Simulation summary

| formula | symmetry | method | remark | formation energy from the elements [eV atom⁻¹] |
|---|---|---|---|---|
| Ru2AlNi | Pmm2 | MS1 | doubtful: it includes the strain energy of another functional's geometry | -0.23 |
| AlIn5N6 | #65 | r2SCAN meta-GGA | - | -0.07 |
| La3OSc | #221 | mBEEF | - | -1.24 |
| SeTe2Y3 | #164 | GGA-PBEsol | - | -1.53 |
| Pt2RhSi | #12 | MACE-MPA-0 (machine-learned potential) | - | -0.53 |
| AgInSnTe4 | #82 | SCAN+rVV10 | - | -0.21 |
| MnZn3Se4 | P-42m | GGA-PBEsol | - | -0.56 |
| Ag2TlPO4 | I-42m | SevenNet-l3i5+D3(BJ) (machine-learned potential) | - | -1.24 |